Simulation summary

calomel (HgCl) (+1% biaxial strain in the (100) plane) was studied in r²SCAN+D3(BJ), where its mean electron mass equals 0.66 m_e.
Within PBE+D3, lithium lead oxide (Li<sub>8</sub>PbO<sub>6</sub>) (R-3, no. 148) (+6.75% shear strain between [1-100] and [0001]) is found to have a mean electron mass of 0.68 m_e.
alpha-PbO (P4/nmm, no. 129) was studied in LDA, where its mean electron mass equals 0.29 m_e.
Within PBE, a sheet of BiSbSeTe2 is found to have a mean electron mass of 0.10 m_e.